At the r²SCAN level, GdO6SnTa (space group Pna21) shows a formation energy of -2.94 eV atom⁻¹.

At the HSE06+D3 level, F5O4RbW2 (space group C2/m) shows a calculated lowest direct bandgap of 5.61 eV, a calculated E_g^SOC of 4.40 eV, a mass per unit volume of 5.51 g/cm3 and a formation energy ΔE_cp relative to the most competing phases of 17 meV atom⁻¹.

At the r²SCAN level, the (012) surface of HfTa3Co2 (space group Fmm2) (no spin) shows a specific surface energy of 2.72 J/m2.

According to r2SCAN+rVV10, MgBe3Te4 (space group Pmc21) has a formation energy of -0.56 eV atom⁻¹.